DFT results

According to PBEsol, Li_Ti in Ti4Co7Ge6 in Im-3m (sublattice concentration 1/8) has a DOS within ~0.4 eV of EF of 0.588 states/eV per atom.

At the HSE06 level, a neutral La vacancy (site 1 of 5) in MgLa14Bi in P4/mmm (32-atom cell) shows a DOS within ~0.4 eV of EF of 1.170 states/eV per atom.

According to WC, a two-dimensional structure of NbMoS4 (+4% in-plane biaxial strain) has a DOS within ~0.4 eV of EF of 0.510 states/eV per atom.

According to r2SCAN, neutral As_i in Hf4Sb2AsP in P-3m1 (simulation box of 32 atoms) has a DOS within ~0.4 eV of EF of 0.324 states/eV per atom.

According to HSE06, a neutral Au-on-Ag antisite in Au3Ag3Al2 in P-62m (24-atom cell) has a DOS within ~0.4 eV of EF of 0.182 states/eV per atom.

At the HSE06 level, Zn substituting for Ga in V2RhGa in I4/mmm (1 in 8) shows a DOS within ~0.4 eV of EF of 0.371 states/eV per atom.

At the OFR2 level, ZrCo3B2 in P6/mmm shows a DOS within ~0.4 eV of EF of 0.529 states/eV per atom.

At the HSE06 level, TaFe4Zn in F-43m shows a DOS within ~0.4 eV of EF of 0.550 states/eV per atom, a degree of spin polarisation around EF of -43.00 % and a maximum site-projected spin moment of 2.774 μ_B.

According to r2SCAN+D3(BJ)+SOC, neutral v_Cu in Ba4Mg2RhCu in P-6m2 (simulation box of 32 atoms) has a DOS within ~0.4 eV of EF of 0.857 states/eV per atom.

According to SG4, Mg substituting for Ti in HfTiV2Ge2 in I4mm (1 in 5) has a DOS within ~0.4 eV of EF of 0.618 states/eV per atom.

According to r2SCAN, neutral v_Hf (site 5 of 6) in Hf6NbC4N3 in Cm (simulation box of 42 atoms) (remark: doubtful: the cells may differ in a second way, such as a distortion that only some of them made, so their differences needn't come from the stated change) has a DOS within ~0.4 eV of EF of 0.188 states/eV per atom.

According to AM05, neutral Ti_Pt (site 3 of 3) in Ti4CoPt3Si4 in Pm (simulation box of 24 atoms) has a DOS within ~0.4 eV of EF of 0.648 states/eV per atom.